Q: What does LAK on r2SCAN geometries give for an O atom (bonded to 1 In and 2 Ga; 2.90 Å from the defect) at an O vacancy (charge +2; the missing O was bonded to 2 In and 1 Ga; nearest metals In at 2.2 Å, Ga at 2.3 Å, In at 2.4 Å, In at 3.3 Å and Ga at 3.6 Å) in amorphous InGaZnO4 of low density (5.53 g/cm³) (remark: such values missed their lab check; a learned potential made the glass)?
A: The ¹⁷O C_Q is 5.34 MHz.